DFT results

orthorhombic ordered LiCl0.75Br0.25 (Cmmm), -3% strain along [100], no Poisson relaxation; revPBE; strain-induced change in total energy 3.149 meV atom⁻¹; uniaxial stress σ (positive in tension) -1.724 GPa
monoclinic GaInSc2O6 (Cm), under uniaxial strain of -0.75% in the [010] direction; MACE-MPA-0 (machine-learned potential); strain-induced change in total energy 0.314 meV atom⁻¹; uniaxial stress σ (positive in tension) -1.036 GPa
trigonal aluminium antimonate (AlSbO4) (P3_121), -3% biaxial strain parallel to (0001); PBE+D3; strain-induced change in total energy 3.981 meV atom⁻¹; mean biaxial stress (tension positive) -1.530 GPa
Sc3AlN4 (R-3m), -1.5% uniaxial strain along [11-20]; PET-OMat-S (machine-learned potential); strain-induced change in total energy 2.670 meV atom⁻¹; uniaxial stress σ (positive in tension) -5.364 GPa